Al(CH3)3(ads) → Al(CH3)2(ads) + CH3(ads) on Al-covered Mo(321), initial Al coverage 5.4 atoms nm⁻², A = 1.11 nm² | RPBE//rev-vdW-DF2 (remark: the barrier may be too low, as DFT didn't follow the whole path) | energy of the transition state relative to the gas-phase reactant -0.32 eV
reaction HCOOH* → HCO* + OH* on Ir(111) precovered with 1.9 hfac per nm², 1.61 nm² cell, hfac: hexafluoroacetylacetonate | optB88-vdW//rev-vdW-DF2 (remark: the same calculation in rev-vdW-DF2 missed its lab check on clean surfaces' barriers; any barrier to entering the layer is left out) | energy of the transition state relative to the gas-phase reactant -0.31 eV
reaction chd* → cyclo[CH2CHCHCHCHCH]* + H* on Rh(111) precovered with 1.9 acac per nm², 1.57 nm² cell, acac: acetylacetonate, chd: 1,3-cyclohexadiene | rev-vdW-DF2 (remark: this method missed its lab check on clean surfaces' barriers; any barrier to entering the layer is left out) | energy of the transition state relative to the gas-phase reactant -1.89 eV
the reaction Ru(cod)(CO)3* → Ru(cyclo[CCH2CH2CHCHCH2CH2CH])(CO)3* + H* on Ru(0001) precovered with 1.3 cod per nm², 1.59 nm² cell, cod: 1,5-cyclooctadiene | RPBE//rev-vdW-DF2 (remark: only an estimate, as no saddle converged) | energy of the transition state relative to the gas-phase reactant -0.13 eV | energy of the transition state less that on the clean surface, both relative to the gas 0.52 eV